Calculations on tetragonal CuGa$_3$As$_2$Se$_2$ (P$\bar{4}$m2) with r²SCAN yield a mean net atomic charge of Cu from Bader analysis of 0.41 e, a mean net atomic charge of Ga from Bader analysis of 0.86 e, a mean net atomic charge of As from Bader analysis of -0.76 e and a mean net atomic charge of Se from Bader analysis of -0.74 e.
With r2SCAN+rVV10, we obtain for trigonal YbRe$_2$O$_8$ (P$\bar{3}$m1) a mean net atomic charge of Yb from Bader analysis of 1.95 e, a mean net atomic charge of Re from Bader analysis of 2.91 e and a mean net atomic charge of O from Bader analysis of -0.97 e.
Calculations on monoclinic Mg$_3$InGa (P2$_1$/m) with r²SCAN yield a mean net atomic charge of Mg from Bader analysis of 1.34 e, a mean net atomic charge of In from Bader analysis of -2.15 e and a mean net atomic charge of Ga from Bader analysis of -1.87 e.
With r2SCAN+rVV10, we obtain for monoclinic Ba$_3$PtAs (P2$_1$/c) a mean net atomic charge of Ba from Bader analysis of 1.15 e, a mean net atomic charge of Pt from Bader analysis of -1.60 e and a mean net atomic charge of As from Bader analysis of -1.85 e.
With r2SCAN+rVV10, we obtain for monoclinic Sn$_2$WO$_5$ (P2$_1$/c) a mean net atomic charge of Sn from Bader analysis of 1.48 e, a mean net atomic charge of W from Bader analysis of 3.06 e and a mean net atomic charge of O from Bader analysis of -1.20 e.
Calculations on Ra2Cu(OH)6 (P21/c) with r2SCAN+U yield a mean net atomic charge of Ra from Bader analysis of 1.68 e, a mean net atomic charge of Cu from Bader analysis of 1.17 e, a mean net atomic charge of O from Bader analysis of -1.31 e and a mean net atomic charge of H from Bader analysis of 0.56 e.
With r²SCAN, we obtain for orthorhombic Sc$_3$RhGa$_2$AlGe$_2$ (Amm2) a mean net atomic charge of Sc from Bader analysis of 1.52 e, a mean net atomic charge of Rh from Bader analysis of -2.22 e, a mean net atomic charge of Ga from Bader analysis of -0.12 e, a mean net atomic charge of Al from Bader analysis of 1.55 e and a mean net atomic charge of Ge from Bader analysis of -1.83 e.
With r²SCAN, we obtain for tetragonal Pd$_2$Pt$_4$In$_2$B (I4/mmm) a mean net atomic charge of Pd from Bader analysis of -0.17 e, a mean net atomic charge of Pt from Bader analysis of -0.54 e, a mean net atomic charge of In from Bader analysis of 1.02 e and a mean net atomic charge of B from Bader analysis of 0.47 e.
With r2SCAN+rVV10, we obtain for triclinic C$_{30}$H$_{24}$N$_4$ (P$\bar{1}$) a mean net atomic charge of C from Bader analysis of 0.10 e, a mean net atomic charge of H from Bader analysis of 0.09 e and a mean net atomic charge of N from Bader analysis of -1.31 e.
Calculations on tetragonal K$_4$InBr$_4$Cl (I4/m) with r2SCAN+rVV10 yield a mean net atomic charge of K from Bader analysis of 0.84 e, a mean net atomic charge of In from Bader analysis of 0.72 e, a mean net atomic charge of Br from Bader analysis of -0.81 e and a mean net atomic charge of Cl from Bader analysis of -0.83 e.
Calculations on cubic Pr$_3$Tl (Pm$\bar{3}$m) with r²SCAN yield a mean net atomic charge of Pr from Bader analysis of 0.62 e and a mean net atomic charge of Tl from Bader analysis of -1.85 e.
Calculations on orthorhombic Mg$_2$PSe (Cmmm) with r²SCAN yield a mean net atomic charge of Mg from Bader analysis of 1.64 e, a mean net atomic charge of P from Bader analysis of -1.59 e and a mean net atomic charge of Se from Bader analysis of -1.70 e.
Calculations on orthorhombic NbCo$_5$ (Cmmm) with r²SCAN yield a mean net atomic charge of Nb from Bader analysis of 1.15 e and a mean net atomic charge of Co from Bader analysis of -0.23 e.
With r²SCAN, we obtain for orthorhombic Ca$_3$Ru (Pnma) a mean net atomic charge of Ca from Bader analysis of 1.11 e and a mean net atomic charge of Ru from Bader analysis of -3.33 e.
Calculations on SrNiIn5 (P4/mmm) with r²SCAN yield a mean net atomic charge of Sr from Bader analysis of 1.22 e, a mean net atomic charge of Ni from Bader analysis of -0.52 e and a mean net atomic charge of In from Bader analysis of -0.14 e.
With r²SCAN, we obtain for hexagonal LaCo$_6$Sn$_4$ (P$\bar{6}$m2) a mean net atomic charge of La from Bader analysis of 1.44 e, a mean net atomic charge of Co from Bader analysis of -0.14 e and a mean net atomic charge of Sn from Bader analysis of -0.16 e.
With r²SCAN, we obtain for triclinic CaNbO$_3$ (P$\bar{1}$) a mean net atomic charge of Ca from Bader analysis of 1.58 e, a mean net atomic charge of Nb from Bader analysis of 2.39 e and a mean net atomic charge of O from Bader analysis of -1.32 e.
With r²SCAN, we obtain for tetragonal Ag$_4$Si (P$\bar{4}$2$_1$c) a mean net atomic charge of Ag from Bader analysis of -0.04 e and a mean net atomic charge of Si from Bader analysis of 0.18 e.
With r²SCAN, we obtain for SrY2In2 (P4/mbm) a mean net atomic charge of Sr from Bader analysis of 1.10 e, a mean net atomic charge of Y from Bader analysis of 1.31 e and a mean net atomic charge of In from Bader analysis of -1.86 e.
Calculations on MnNi5Rh2 (Pbam) with r²SCAN yield a mean net atomic charge of Mn from Bader analysis of 0.77 e, a mean net atomic charge of Ni from Bader analysis of 0.03 e and a mean net atomic charge of Rh from Bader analysis of -0.47 e.
Calculations on triclinic C$_{12}$H$_7$NO$_3$ (P$\bar{1}$) with r2SCAN+rVV10 yield a mean net atomic charge of C from Bader analysis of 0.09 e, a mean net atomic charge of H from Bader analysis of 0.10 e, a mean net atomic charge of O from Bader analysis of -0.72 e and a mean net atomic charge of N from Bader analysis of 0.35 e.
With r2SCAN+rVV10, we obtain for tetragonal Tl$_2$CdBr$_2$F$_2$ (I4/mmm) a mean net atomic charge of Tl from Bader analysis of 0.75 e, a mean net atomic charge of Cd from Bader analysis of 1.34 e, a mean net atomic charge of Br from Bader analysis of -0.61 e and a mean net atomic charge of F from Bader analysis of -0.80 e.
With r²SCAN, we obtain for Ba5Sr (Cmmm) a mean net atomic charge of Ba from Bader analysis of 0.11 e and a mean net atomic charge of Sr from Bader analysis of -0.57 e.
Calculations on orthorhombic Y$_2$PdGe$_6$ (Amm2) with r²SCAN yield a mean net atomic charge of Y from Bader analysis of 1.68 e, a mean net atomic charge of Pd from Bader analysis of -0.98 e and a mean net atomic charge of Ge from Bader analysis of -0.40 e.
With r2SCAN+rVV10, we obtain for GaBi (Fm-3m) a mean net atomic charge of Ga from Bader analysis of 0.09 e and a mean net atomic charge of Bi from Bader analysis of -0.09 e.
Calculations on Pt8Al2Si (C2/m) with r²SCAN yield a mean net atomic charge of Pt from Bader analysis of -0.78 e, a mean net atomic charge of Al from Bader analysis of 2.23 e and a mean net atomic charge of Si from Bader analysis of 1.79 e.
Calculations on rhombohedral CaMn$_4$S$_8$ (R$\bar{3}$m) with r²SCAN yield a mean net atomic charge of Ca from Bader analysis of 1.46 e, a mean net atomic charge of Mn from Bader analysis of 1.34 e and a mean net atomic charge of S from Bader analysis of -0.85 e.
Calculations on tetragonal YPtAuGa$_2$ (P4/nmm) with r²SCAN yield a mean net atomic charge of Y from Bader analysis of 1.83 e, a mean net atomic charge of Pt from Bader analysis of -1.72 e, a mean net atomic charge of Au from Bader analysis of -0.88 e and a mean net atomic charge of Ga from Bader analysis of 0.38 e.
With r²SCAN, we obtain for orthorhombic Ca$_6$Ni$_2$Au (Immm) a mean net atomic charge of Ca from Bader analysis of 1.16 e, a mean net atomic charge of Ni from Bader analysis of -1.86 e and a mean net atomic charge of Au from Bader analysis of -2.37 e.
With r²SCAN, we obtain for tetragonal Ti$_2$Pd$_5$Cu (I4/mmm) a mean net atomic charge of Ti from Bader analysis of 1.52 e, a mean net atomic charge of Pd from Bader analysis of -0.59 e and a mean net atomic charge of Cu from Bader analysis of -0.08 e.
With r²SCAN, we obtain for monoclinic La$_2$CoSn$_2$ (C2/m) a mean net atomic charge of La from Bader analysis of 1.36 e, a mean net atomic charge of Co from Bader analysis of -0.53 e and a mean net atomic charge of Sn from Bader analysis of -1.09 e.
Calculations on monoclinic C$_8$H$_7$FO$_2$ (P2$_1$/c) with r2SCAN+rVV10 yield a mean net atomic charge of C from Bader analysis of 0.24 e, a mean net atomic charge of H from Bader analysis of 0.17 e, a mean net atomic charge of O from Bader analysis of -1.21 e and a mean net atomic charge of F from Bader analysis of -0.69 e.